Calculated properties

A silicon vacancy (VSi) in orthorhombic calcium monosilicide (CaSi) (Cmcm) was studied in PBEsol + dilute-defect thermodynamics (remark: not checked against measurements), where its effective defect formation energy in the stoichiometric compound at low temperature equals 1.58 eV.
The recoil ejection of Cl from the surface of Cl-modified (100) Si (2×1 reconstruction, starting termination of one H per dimer atom, 0.8 Cl-for-H substitutions per nm²) (kick along the outward normal to the Cl atom, which has 1 Cl-Si bond to the surface and is outermost, 1.18 nm² cell at 0 K, one trajectory after a recoil of 5.013 eV) was studied in r²SCAN molecular dynamics, where its PE gain (t = 10.17 fs) equals 0.86 eV, its PE gain (t = 22.44 fs) equals 2.00 eV, its PE gain (t = 35.64 fs) equals 2.87 eV, its PE gain (t = 53.24 fs) equals 3.63 eV and its PE gain (t = 77.44 fs) equals 4.00 eV.
gaseous BiH2(iPr) was studied in PBE0-D3(BJ), where its μ equals 1.06 D, its HOMO energy, E_HOMO equals -6.77 eV, its computed energy difference between the LUMO and the HOMO equals 6.21 eV, its ZPE correction to the electronic energy equals 276.7 kJ mol⁻¹, its standard absolute molar entropy, 298 K equals 354 J/(mol K) and its calculated harmonic wavenumber of the strongest IR absorption band equals 1813 cm^-1.
Within r²SCAN+rVV10, gallium-doped wurtzite Al0.75Sc0.25N (8.33% of cation sites) ((0001) film at +1% biaxial strain, one quasi-random Al32Sc12Ga4N48 cell, uniform polarization reversal through the layered hexagonal structure) (remark: this method missed its lab check; real films switch at far lower fields) is found to have an Ec,int from the path's maximum slope, forward direction of 24.0 MV/cm and an intrinsic Ec from the steepest slope of the path (backward) of 23.3 MV/cm.